DFT results

Calculations on Mn5Ge3N (P63/mcm, hexagonal) with r²SCAN yield a bulk modulus K of 90 GPa.
Calculations on Li2ScInBr6 (Cmc21, orthorhombic) with r2SCAN+rVV10 yield a total magnetic moment per atom of 0.00 μ_B/atom.
With r²SCAN, we obtain for SrTiF5 (C2/c, monoclinic) an atomic volume of 16.5 Å^3/atom.
With G0W0 with the Bethe-Salpeter equation (from r2SCAN), we obtain for RbInBr2 (Pnma, orthorhombic) a lowest G₀W₀-BSE excitation energy at Q = 0 of 4.33 eV and a computed exciton binding energy E_b accounted for in the optical band gap of 0.61 eV.